Relaxed structures from a DFT study of interstitial Li at the perfect basal screw dislocation in AlN (P63mc)

They can include metastable forms and reference structures, such as a clean host or a free molecule. Learned potentials proposed many of the starting structures, and made any amorphous part.

The defect in the dipole's cell (Al288LiN288, charge -3), relaxed in r2SCAN:
577
Lattice="16.2484 -14.9327 1.5532 16.1962 14.9327 -1.5536 0 0 12.4276" pbc="T T T"
N 22.725 7.188 -0.685
Al 10.141 7.741 -0.555
Al 20.935 7.783 -0.502
N 20.937 9.678 -0.468
N 20.938 4.714 -0.419
Al 11.945 5.28 -0.378
N 11.942 7.172 -0.418
N 17.325 7.194 -0.381
Al 15.531 7.779 -0.358
Al 11.943 10.238 -0.41
Al 17.328 10.268 -0.354
N 15.537 4.7 -0.292
Al 17.326 5.298 -0.32
N 15.536 9.673 -0.345
N 17.328 12.163 -0.278
N 11.93 2.198 -0.173
N 17.318 2.213 -0.173
Al 15.529 2.802 -0.159
Al 15.536 12.752 -0.236
Al 17.36 0.315 0.035
N 15.569 -0.283 0.085
N 21.004 -0.301 0.113
Al 11.951 0.298 0.14
Al 15.562 -2.182 0.245
N 3.77 2.213 0.19
Al 29.071 2.804 0.208
N 11.962 -2.792 0.342
N 10.198 -0.303 0.339
Al 20.992 -2.205 0.379
Al 22.785 0.318 0.405
N 25.443 2.19 0.374
Al 10.172 -2.186 0.49
Al 7.444 2.794 0.53
N 10.164 -5.266 0.61
N 7.437 4.694 0.605
Al 25.457 5.285 0.588
Al 22.764 -4.714 0.702
N 22.746 -2.842 0.75
Al 23.646 7.779 0.84
Al 6.537 -4.666 0.91
N 6.521 -2.77 0.944
Al 23.686 2.819 0.942
N 23.667 4.712 0.916
N 26.407 -5.308 1.005
Al 9.226 5.265 0.976
N 9.22 7.161 0.978
Al 20.021 5.302 1.13
N 20.018 7.198 1.063
Al 12.837 7.769 1.143
Al 20.027 10.269 1.102
Al 4.735 -2.188 1.167
Al 26.425 -2.207 1.153
N 9.182 2.195 1.241
N 12.846 4.694 1.2
N 18.226 4.711 1.237
Al 14.633 5.291 1.246
N 14.633 7.186 1.195
Al 18.226 7.785 1.162
N 12.846 9.66 1.15
N 18.23 9.679 1.187
Al 14.633 10.262 1.212
N 28.212 -2.805 1.255
Al 6.482 0.338 1.297
N 19.992 2.211 1.282
N 14.639 12.156 1.302
Al 18.23 12.755 1.282
N 4.717 -0.293 1.376
N 26.478 -0.324 1.377
N 14.621 2.205 1.406
Al 12.833 2.799 1.366
Al 18.214 2.81 1.355
N 31.791 -0.284 1.475
Al 1.127 0.316 1.479
Al 28.211 0.301 1.48
N 18.247 -0.282 1.618
Al 14.643 0.305 1.615
Al 20.035 0.317 1.59
N 14.665 -12.722 1.692
Al 18.241 -12.122 1.708
N 12.869 -0.294 1.706
N 18.251 -10.224 1.848
N 14.656 -2.78 1.812
Al 18.257 -2.182 1.811
N 28.17 2.207 1.752
Al 4.684 2.818 1.787
N 12.878 -10.232 1.921
Al 14.665 -9.64 1.858
Al 20.045 -9.632 1.941
N 14.658 -7.744 1.914
Al 18.253 -7.152 1.934
N 18.254 -5.259 1.915
Al 14.657 -4.673 1.905
N 20.04 -2.776 1.926
Al 12.863 -2.189 1.866
Al 9.218 0.282 1.888
N 6.433 2.186 1.947
Al 26.382 2.8 1.915
N 20.043 -7.741 2.031
Al 12.862 -7.159 1.981
N 12.866 -5.267 1.988
Al 20.054 -4.67 2.001
N 9.239 -2.775 2.089
N 23.752 -0.311 2.124
N 26.382 4.699 2.102
N 9.245 -7.746 2.156
Al 9.25 -4.67 2.178
Al 6.505 5.275 2.15
Al 23.675 -7.18 2.279
N 23.688 -5.287 2.274
Al 23.688 -2.186 2.288
N 7.457 -5.255 2.439
N 22.721 7.202 2.412
Al 25.478 -4.692 2.529
Al 7.455 -2.181 2.485
Al 22.724 5.307 2.466
Al 10.132 7.763 2.545
N 25.472 -2.798 2.649
N 22.654 2.202 2.569
N 10.159 4.688 2.572
Al 20.929 7.788 2.597
N 20.935 9.682 2.635
N 3.821 -2.771 2.722
N 7.502 -0.293 2.696
N 20.923 4.73 2.684
Al 11.94 5.287 2.73
N 11.932 7.182 2.689
N 17.321 7.198 2.722
Al 15.528 7.782 2.747
Al 11.93 10.252 2.694
Al 29.093 -2.187 2.834
Al 10.149 2.798 2.784
Al 20.898 2.829 2.79
N 15.527 4.704 2.811
Al 17.316 5.304 2.779
N 15.535 9.676 2.761
Al 17.327 10.27 2.751
N 17.325 12.165 2.827
Al 25.432 0.274 2.894
N 11.931 2.198 2.936
N 17.291 2.214 2.923
Al 15.51 2.806 2.942
Al 15.533 12.755 2.869
N 2.028 -0.281 3.005
N 29.111 -0.292 3.014
Al 3.812 0.324 2.982
Al 30.882 0.31 3.049
Al 17.305 0.316 3.127
N 17.345 -12.719 3.241
N 15.532 -0.288 3.185
N 20.917 -0.284 3.205
Al 11.952 0.297 3.248
Al 15.558 -12.127 3.261
Al 15.551 -2.185 3.349
N 3.771 2.214 3.298
Al 29.061 2.803 3.318
N 15.563 -10.23 3.399
Al 17.354 -9.635 3.41
N 11.963 -2.79 3.45
N 17.34 -2.779 3.367
N 10.199 -0.302 3.447
Al 22.673 0.376 3.371
N 25.396 2.21 3.443
N 20.951 -10.215 3.495
Al 11.97 -9.642 3.498
N 11.958 -7.744 3.543
N 17.35 -7.741 3.479
Al 15.556 -7.155 3.469
N 15.556 -5.262 3.462
Al 11.959 -4.68 3.549
Al 17.351 -4.671 3.457
Al 20.951 -2.189 3.489
Al 20.961 -7.16 3.601
N 20.965 -5.267 3.572
Al 10.173 -2.185 3.598
Al 7.445 2.795 3.638
Al 10.16 -7.155 3.693
N 10.165 -5.26 3.716
N 7.438 4.694 3.712
Al 25.454 5.3 3.688
N 22.75 -7.758 3.803
Al 22.759 -4.667 3.791
N 22.73 -2.773 3.807
Al 23.641 7.774 3.949
Al 6.536 -4.664 4.019
Al 23.645 2.871 3.978
N 23.664 4.752 3.988
N 26.388 -5.274 4.098
N 6.521 -2.769 4.052
Al 9.223 5.274 4.079
N 9.213 7.173 4.077
Al 26.39 -2.177 4.247
Al 19.998 5.328 4.227
N 20.011 7.216 4.163
Al 12.835 7.775 4.248
N 12.842 9.667 4.25
Al 20.026 10.267 4.209
Al 4.735 -2.187 4.275
N 9.183 2.194 4.349
N 12.846 4.695 4.306
N 18.207 4.724 4.338
N 14.632 7.19 4.302
Al 18.219 7.792 4.268
N 18.227 9.684 4.293
Al 14.63 10.266 4.316
N 28.183 -2.788 4.355
N 26.408 -0.292 4.438
Al 6.484 0.338 4.404
N 19.936 2.233 4.366
Al 14.632 5.294 4.354
N 14.632 12.16 4.404
Al 18.23 12.755 4.387
N 4.719 -0.292 4.484
N 14.623 2.206 4.52
Al 12.833 2.8 4.476
Al 18.172 2.826 4.451
N 31.785 -0.281 4.58
Al 1.123 0.317 4.585
Al 19.917 0.335 4.644
Al 28.166 0.304 4.572
N 18.165 -0.288 4.699
Al 14.641 0.305 4.731
N 14.657 -12.722 4.8
Al 18.243 -12.121 4.818
N 12.867 -0.294 4.818
N 14.655 -2.779 4.923
Al 18.24 -2.185 4.913
N 28.138 2.209 4.852
Al 4.685 2.82 4.894
N 12.873 -10.232 5.03
N 18.253 -10.221 4.958
Al 14.662 -9.641 4.967
Al 20.047 -9.627 5.049
N 14.657 -7.745 5.023
Al 18.25 -7.154 5.043
N 18.247 -5.264 5.023
Al 14.656 -4.673 5.014
N 20.019 -2.803 5.02
Al 12.861 -2.188 4.976
Al 9.22 0.282 4.996
Al 26.343 2.798 5.008
N 20.045 -7.733 5.14
Al 12.86 -7.16 5.091
N 12.864 -5.267 5.097
Al 20.047 -4.681 5.102
N 23.708 -0.271 5.073
N 6.433 2.186 5.054
N 9.24 -2.776 5.197
N 26.366 4.695 5.203
N 9.246 -7.736 5.26
Al 9.249 -4.673 5.287
Al 6.506 5.281 5.255
Al 23.669 -7.156 5.383
N 23.675 -5.251 5.374
Al 23.662 -2.144 5.375
N 7.454 -5.257 5.546
N 22.589 2.372 5.51
N 22.718 7.192 5.52
Al 25.469 -4.666 5.633
Al 7.455 -2.181 5.593
Al 22.715 5.286 5.571
Al 10.134 7.76 5.643
N 10.158 4.692 5.676
Al 20.928 7.782 5.705
N 20.934 9.679 5.742
N 3.82 -2.772 5.828
N 25.451 -2.767 5.752
N 7.503 -0.294 5.804
N 20.888 4.777 5.784
Al 11.942 5.287 5.836
N 11.934 7.181 5.793
N 17.323 7.202 5.832
Al 11.932 10.256 5.797
Al 29.083 -2.181 5.933
Al 10.149 2.801 5.89
Al 20.84 2.898 5.852
N 15.53 4.704 5.92
Al 17.317 5.308 5.893
Al 15.528 7.784 5.854
N 15.534 9.677 5.865
Al 17.326 10.272 5.858
N 17.325 12.166 5.932
Al 25.379 0.296 5.997
N 11.932 2.199 6.045
N 17.303 2.217 6.044
Al 15.532 12.755 5.971
N 2.028 -0.281 6.109
N 29.092 -0.286 6.101
Al 3.811 0.323 6.088
Al 30.868 0.311 6.148
Al 22.442 0.534 6.117
Al 15.517 2.806 6.057
N 20.753 -0.325 6.169
N 17.341 -12.718 6.348
N 15.539 -0.285 6.305
Al 17.317 0.315 6.254
Al 15.553 -12.128 6.368
Al 11.954 0.298 6.359
N 3.77 2.214 6.404
Al 29.044 2.8 6.419
N 15.56 -10.23 6.507
Al 17.352 -9.635 6.518
N 17.341 -2.771 6.482
Al 15.55 -2.182 6.46
N 25.365 2.202 6.542
N 20.953 -10.213 6.602
Al 11.958 -9.646 6.605
N 17.348 -7.741 6.589
Al 15.554 -7.154 6.577
N 15.556 -5.26 6.571
Al 17.351 -4.667 6.565
N 11.963 -2.791 6.56
Al 20.938 -2.178 6.566
N 10.2 -0.303 6.557
N 11.953 -7.748 6.65
Al 20.963 -7.147 6.71
N 20.969 -5.248 6.683
Al 11.958 -4.681 6.658
Al 10.173 -2.186 6.707
Al 7.445 2.795 6.743
Al 10.155 -7.16 6.804
N 10.164 -5.263 6.826
N 7.438 4.696 6.817
Al 25.43 5.274 6.798
N 22.751 -7.75 6.906
Al 22.762 -4.629 6.902
N 22.743 -2.712 6.936
Al 6.535 -4.668 7.127
Al 23.581 2.782 7.065
N 23.645 4.705 7.094
Al 23.637 7.758 7.059
N 26.393 -5.281 7.186
N 6.521 -2.771 7.16
Al 9.223 5.274 7.183
N 9.214 7.175 7.181
N 20.012 7.222 7.279
Al 20.028 10.261 7.318
Al 4.735 -2.189 7.382
Al 26.388 -2.173 7.36
N 12.85 4.693 7.412
N 18.216 4.72 7.448
Al 20.002 5.337 7.351
N 14.635 7.187 7.408
Al 12.838 7.771 7.352
Al 18.221 7.794 7.379
N 12.847 9.662 7.35
N 18.226 9.686 7.401
Al 14.633 10.264 7.422
N 28.188 -2.784 7.456
N 26.396 -0.285 7.537
Al 6.483 0.338 7.511
N 9.182 2.195 7.455
N 19.995 2.242 7.485
Al 14.637 5.292 7.464
N 14.64 12.158 7.509
Al 18.229 12.753 7.494
N 4.718 -0.293 7.59
N 14.629 2.207 7.633
Al 12.838 2.799 7.584
Al 18.207 2.82 7.568
N 31.783 -0.281 7.676
Al 1.122 0.316 7.688
Al 28.16 0.302 7.67
N 18.227 -0.275 7.83
Al 14.65 0.307 7.847
Al 20.009 0.33 7.752
N 14.644 -12.721 7.903
Al 18.242 -12.12 7.924
N 12.874 -0.293 7.929
N 14.658 -2.777 8.035
Al 18.246 -2.174 8.023
N 28.129 2.207 7.957
Al 4.684 2.819 7.999
N 12.865 -10.235 8.134
N 18.253 -10.221 8.064
Al 14.655 -9.642 8.073
N 14.654 -7.746 8.13
Al 18.252 -7.15 8.149
N 18.252 -5.256 8.13
Al 14.656 -4.672 8.122
N 20.028 -2.775 8.131
Al 12.863 -2.188 8.085
Al 9.219 0.283 8.103
Al 26.322 2.781 8.123
Al 20.047 -9.625 8.154
N 20.045 -7.731 8.243
Al 12.857 -7.163 8.198
N 12.865 -5.269 8.204
Al 20.05 -4.669 8.211
N 6.433 2.186 8.16
N 9.238 -2.779 8.305
N 26.355 4.683 8.312
N 9.239 -7.753 8.368
Al 9.245 -4.677 8.395
Al 6.505 5.279 8.359
Al 23.668 -7.154 8.485
N 23.679 -5.247 8.479
Al 22.598 0.617 8.485
Al 23.749 -2.208 8.578
N 22.727 7.162 8.635
N 7.452 -5.267 8.655
Al 25.496 -4.709 8.742
Al 7.455 -2.182 8.7
Al 22.736 5.233 8.698
N 22.668 2.442 8.804
N 10.159 4.692 8.782
Al 10.143 7.739 8.753
Al 20.939 7.769 8.82
N 3.82 -2.775 8.936
N 25.525 -2.846 8.871
N 23.933 -0.45 8.907
N 7.503 -0.294 8.911
N 20.898 4.767 8.9
Al 11.946 5.28 8.943
N 11.944 7.172 8.9
N 17.326 7.197 8.941
N 20.938 9.671 8.852
Al 11.947 10.24 8.905
Al 29.092 -2.186 9.037
Al 10.149 2.801 8.995
Al 20.883 2.885 9.009
N 15.538 4.702 9.029
Al 17.327 5.301 9.004
Al 15.532 7.78 8.962
N 15.535 9.674 8.973
Al 17.327 10.271 8.966
N 17.326 12.165 9.041
Al 15.534 12.753 9.08
N 2.026 -0.282 9.213
N 29.107 -0.288 9.198
Al 3.81 0.323 9.193
Al 25.52 0.272 9.24
Al 30.879 0.311 9.248
N 11.932 2.199 9.151
N 17.325 2.219 9.157
Al 15.533 2.803 9.166
N 21.002 -0.264 9.348
N 15.567 -0.281 9.416
Al 17.357 0.32 9.372
N 17.338 -12.719 9.452
Al 15.55 -12.127 9.469
Al 11.954 0.298 9.465
N 3.769 2.213 9.509
Al 29.049 2.801 9.518
N 15.559 -10.23 9.61
Al 17.351 -9.634 9.623
N 17.352 -2.765 9.594
Al 15.56 -2.179 9.57
N 20.952 -10.214 9.707
Al 11.948 -9.653 9.71
N 17.349 -7.739 9.694
Al 15.555 -7.154 9.682
N 15.56 -5.258 9.677
Al 17.355 -4.662 9.674
N 11.962 -2.792 9.666
Al 20.958 -2.198 9.668
N 10.2 -0.303 9.663
N 25.43 2.187 9.71
N 11.95 -7.753 9.757
Al 20.96 -7.152 9.816
N 20.966 -5.253 9.789
Al 11.956 -4.683 9.764
Al 10.172 -2.187 9.813
Al 7.444 2.795 9.849
Al 10.152 -7.168 9.908
N 10.162 -5.269 9.932
N 7.438 4.697 9.923
Al 25.444 5.268 9.918
N 22.751 -7.752 10.009
Al 22.763 -4.662 10.025
N 22.744 -2.768 10.096
Al 6.536 -4.67 10.233
Al 23.643 7.759 10.161
N 26.413 -5.312 10.302
N 6.521 -2.773 10.266
Al 23.661 2.753 10.306
N 23.669 4.693 10.261
Al 9.226 5.267 10.294
N 9.222 7.166 10.295
Li 22.808 -0.629 10.394
N 20.018 7.208 10.394
Al 20.028 10.262 10.423
Al 4.734 -2.189 10.488
Al 26.427 -2.211 10.474
N 12.852 4.691 10.52
Al 20.019 5.317 10.469
N 14.638 7.184 10.516
Al 12.841 7.765 10.462
Al 18.227 7.787 10.487
N 12.849 9.655 10.467
N 18.228 9.681 10.508
Al 14.636 10.26 10.532
N 28.222 -2.806 10.567
Al 6.482 0.338 10.617
N 9.182 2.195 10.56
N 20.018 2.229 10.609
N 18.229 4.713 10.563
Al 14.639 5.289 10.57
N 14.647 12.153 10.621
Al 18.229 12.752 10.602
N 4.717 -0.294 10.697
N 26.522 -0.331 10.705
N 14.63 2.206 10.734
Al 12.84 2.798 10.689
Al 18.231 2.812 10.685
N 31.784 -0.281 10.785
Al 1.124 0.315 10.795
Al 28.236 0.302 10.798
N 18.296 -0.269 10.94
Al 14.655 0.307 10.948
Al 20.108 0.338 10.894
N 14.65 -12.722 11.006
Al 18.24 -12.122 11.028
N 12.877 -0.293 11.032
N 14.659 -2.777 11.139
Al 18.268 -2.17 11.134
N 28.173 2.205 11.075
Al 4.683 2.818 11.106
N 12.866 -10.234 11.237
N 18.252 -10.223 11.169
Al 14.657 -9.642 11.176
N 14.655 -7.745 11.235
N 18.257 -5.255 11.236
Al 14.657 -4.672 11.227
N 20.049 -2.766 11.245
Al 12.865 -2.188 11.189
Al 9.217 0.282 11.208
Al 26.379 2.792 11.246
Al 20.046 -9.63 11.259
N 20.044 -7.738 11.348
Al 12.858 -7.163 11.301
Al 18.253 -7.149 11.255
N 12.866 -5.269 11.309
Al 20.055 -4.664 11.321
N 6.432 2.186 11.266
N 9.237 -2.779 11.41
N 26.383 4.691 11.429
N 9.245 -7.757 11.479
Al 9.246 -4.676 11.5
Al 6.505 5.275 11.469
Al 23.674 -7.177 11.592
N 23.695 -5.278 11.588
Al 23.801 -2.298 11.737
N 7.454 -5.266 11.76
Al 7.454 -2.181 11.805
N 23.961 -0.498 11.799
Al 22.738 5.286 11.801
Al 25.514 -4.746 11.852
N 10.159 4.688 11.891
N 25.565 -2.886 11.987
N 3.82 -2.775 12.042
N 7.501 -0.293 12.016
N 22.698 2.153 11.966
Al 10.148 2.798 12.101
Al 20.944 2.805 12.127
Al 29.1 -2.194 12.152
N 2.026 -0.282 12.323
N 29.13 -0.296 12.335
Al 25.537 0.24 12.274
Al 3.81 0.323 12.301
Al 30.895 0.31 12.368
N 17.341 -12.72 12.558
Al 15.553 -12.128 12.575
N 15.56 -10.23 12.715
Al 17.352 -9.635 12.729
N 17.353 -2.769 12.692
N 20.951 -10.215 12.814
Al 11.967 -9.646 12.82
N 17.351 -7.74 12.799
Al 15.557 -7.154 12.788
N 15.561 -5.259 12.782
Al 17.356 -4.665 12.778
N 11.956 -7.747 12.864
Al 20.956 -7.164 12.921
N 20.96 -5.27 12.895
Al 11.958 -4.682 12.868
Al 10.158 -7.163 13.013
N 22.75 -7.757 13.119
